Calculated properties

According to evGW0@r2SCAN, TiSrBaSe4 [P21/m, monoclinic] has a theoretical E_gap of 3.4 eV.